First-principles data

Crystal	System	Functional	Remark	Activation barrier from the adsorbed reactant [eV]
loss of one H atom from adsorbed Rh(CH₂CHCH₂)₃ to the Rh(111) surface, leaving Rh(CH₂CHCH₂)₂(CH₂CHCH)* and H*, at a NH precoverage of 3.8 per nm²	periodic surface cell of 1.57 square nanometres	r2SCAN+rVV10//rev-vdW-DF2	the same calculation in rev-vdW-DF2 missed its lab check on clean surfaces' barriers; the slab's lower magnetic state isn't used	1.02